formula  space group  system  method  ΔE vs. the undeformed cell [meV per atom]  mean in-plane stress (negative in compression) [GPa]
Cd6 Se5 Te1  Cm  (010) in-plane biaxial strain of +2.25%  r2SCAN  6.203  1.604